crystal; symmetry; case; theory; result
Li2TaNbO6; R3; +2.25% biaxial strain in the (10-10) plane; DFT-PBEsol; "cell parameter along the c axis 14.51 Å; crystal density 5.577 g/cm^3; mean distance to the closest neighbouring atom 1.948 Å; shortest Ta–neighbor distance in the first coordination shell 1.906 Å; distance from Ta to its farthest first-shell neighbor 2.111 Å; strain perpendicular to the (101̄0) plane -1.329 %"
TiSiO₄ (titanium orthosilicate); P6̄m2, hexagonal; -0.5% axial strain in the [112̄0] direction; DFT-PBE; "cell parameter along the c axis 9.154 Å; crystal density 1.855 g/cm^3; mean distance to the closest neighbouring atom 1.673 Å; shortest O–neighbor distance in the first coordination shell 1.618 Å; distance from O to its farthest first-shell neighbor 1.816 Å; ⟨ε⊥⟩ 0.193 %"